DFT results

Q: What does DFT-r2SCAN give for SiC (polytype 4H, P63mc) with 7.6×10²⁰ cm⁻³ of Sb impurities at 1.56% occupancy of the C sublattice (uncharged dopants in a regular array, each on a hexagonal site next to 4 silicon atoms, r2SCAN lattice as before doping, 3m symmetry at the dopant, SOC ignored) (remark: not checked against measurements; another form is close in energy, and other methods may prefer it; the valence band edge is ill-defined)?
A: The mean energy of the Sb p level in the valence band (above the valence band edge) is -0.020 eV, the bottom of the Sb p level in the valence band (above the valence band edge) is -0.31 eV, the top of the Sb p level in the valence band (above the valence band edge) is 0.32 eV, the filling of the Sb p level in the valence band is 100 % and the share on Sb of the Sb p level in the valence band is 29 %.